Simulation summary

* Cu3NiCo(11-20) surface (space group R3m), 6.2 Å slab: r²SCAN E_vac − EF 4.43 eV
* CrLiSe2, (11-20)-cut slab, ~7 Å slab cut parallel to {110} of the cubic parent structure, with Cu occupying the outermost Li sites: HSE06 max. atomic spin moment ms 3.187 μB
* OsSr3O6 (space group P-1), neutral Sr vacancy (5-fold site), relative to the pure elements, supercell of 30 atoms: r²SCAN (remark: doubtful: the cell, or its vacuum, may be too small for this result) E_form 4.96 eV
* Hf3Zn2In, (101) film, about 12 Å thick ({301} on the underlying tetragonal axes), with Al for the outermost Zn: PBEsol E_vac − EF 4.09 eV
* Cs2WBr6 (space group Fm-3m), (110) surface, 11.2 Å film: r2SCAN+rVV10 E_vac − EF 4.48 eV
* Sn3CuAu2(11-20) surface (space group P6322), 7.4 Å slab: r²SCAN E_vac − EF 4.35 eV
* HfZr4Se7Te3 (space group P3m1), Bi substituting for Zr (site 1 of 4), 8.33% Bi: r2SCAN+D3(BJ)-ATM (remark: doubtful: the average over energy may be far from the value at the Fermi level itself, and can even change the other way) electronic DOS in a window of about ±0.4 eV centered on the Fermi energy 0.177 states/eV per atom
* RhCs3F6 (space group R-3), neutral interstitial Rh, 30 atoms/cell: WC total spin magnetic moment of the cell 1 μB, max. atomic spin moment ms 0.889 μB
* Ru3IrO8 (space group R-3): MACE-MPA-0 (machine-learned potential) mean atomic volume 10.1 A^3/atom
* AuYSrSe3, (010)-cut slab, ≈8-Å-thick layer with the outermost Se substituted by Te, indices in the ordered crystal's lattice basis: HSE06 electron affinity 3.77 eV
* ordered Ta0.5Nb0.5P (space group Pc): r²SCAN unit-cell parameter a 4.712 Å, b-axis lattice constant 4.712 Å, cell length c 6.173 Å
* A15 Nb3Ge (space group Pm-3n): r²SCAN electronic DOS in a window of about ±0.4 eV centered on the Fermi energy 1.062 states/eV per atom
* SnAgSc(11-20) surface (space group P-6m2), 9.3 Å slab: SCAN calculated E_gap 0.00 eV
* Zn3Hg3S4Se2 (space group Pmm2), Li incorporated on the Zn sublattice (site 3 of 3), sublattice concentration 1/6: r²SCAN unit-cell parameter a 4.002 Å, b-axis lattice constant 4.043 Å, cell length c 17.51 Å, mean dopant–neighbour distance over the 4 closest atoms 2.417 Å, ΔV/V (per-atom volumes) -0.097 %
* Cs3RbCa2H8 (space group Amm2): PBEsol enthalpy of formation -0.37 eV atom⁻¹
* BaPd2Al5 (space group Immm): PBEsol electronic DOS in a window of about ±0.4 eV centered on the Fermi energy 0.344 states/eV per atom
* AlAg3Au4(110) surface (space group P4/mmm), 10.5 Å slab: r²SCAN E_surf 0.98 J/m2
* Zn3Mg3Se4O2 (space group R32): r²SCAN mass density 4.369 g cm⁻³, nearest-neighbor distance averaged over all atoms 2.266 Å, unit-cell parameter a 7.251 Å, cell length c 15.45 Å, mean separation ⟨d⟩ between oxygen and its 5 closest neighbors 2.325 Å, mean separation ⟨d⟩ between selenium and its 5 closest neighbors 2.582 Å
* Ga2In5As7 (space group R3m): PBEsol enthalpy of formation -0.20 eV atom⁻¹
* Ag3PdLa4 (space group P4/mmm), Zn incorporated on the Pd sublattice, sublattice concentration 1/4: HSE06 electronic DOS in a window of about ±0.4 eV centered on the Fermi energy 0.711 states/eV per atom
* Ni2IrLa (space group R3m): rMS-RPBEl (remark: doubtful: it includes the strain energy of another functional's geometry) enthalpy of formation -0.33 eV atom⁻¹
* LiH2AsOF6 (space group Imma), Mg incorporated on the Li sublattice, sublattice concentration 1/4: HSE06 (remark: doubtful: two programs disagree under PBEsol) substitutional energy -0.03 eV
* PtGaSi (space group P4/nmm), (101) surface, 10.1 Å film: LDA (remark: doubtful: it includes the strain energy of another functional's geometry) E_surf 1.14 J/m2
* Sn2Ir3Ti2(11-20) surface (space group R3m), 11.0 Å slab: BEEF-vdW E_vac − EF 4.48 eV
* CsLiPbSe2 (space group C2/m), (010) surface, 9.0 Å film: LDA electron affinity 1.63 eV
* ZnHgCd3S5 (space group P1), Ga incorporated on the Cd sublattice (site 1 of 3), sublattice concentration 1/9: PBEsol calculated largest spacing between adjacent energy levels near the Fermi level 0.629 eV, calculated ε(lowest unoccupied) − ε(highest occupied) 0.000 eV
* Al2CuPt3(110) surface (space group P4/mmm), 4.0 Å slab: r²SCAN calculated E_gap 0.00 eV
* ZrSn2SSe5 (space group Cm): HSE12s calculated E_gap 0.97 eV
* PdIrMg4Ge2 (space group P-6m2): PBEsol elastic stiffness constant C33 149.5 GPa, elastic stiffness constant C44 52.76 GPa, isotropic Poisson ratio (VRH) 0.254
* chalcopyrite copper aluminium ditelluride, Hf incorporated on the Cu sublattice, sublattice concentration 1/10: r²SCAN (remark: doubtful: the moment doesn't fit the electron count, so bands are partly filled on this k-mesh) total spin magnetic moment of the cell 2.79 μB, max. atomic spin moment ms 1.057 μB
* MnNi3Ga2 (space group P-3m1), (10-10) surface, 10.5 Å film: HSE06 electronic DOS in a window of about ±0.2 eV centered on the Fermi energy 0.288 states/eV per atom, DOS spin polarization near EF 2.42 %, max. atomic spin moment ms 4.084 μB
* SnZnLa (space group P63/mmc), Hf incorporated on the La sublattice (site 1 of 2), sublattice concentration 1/12: MACE-MPA-0 (machine-learned potential) substitutional energy 2.33 eV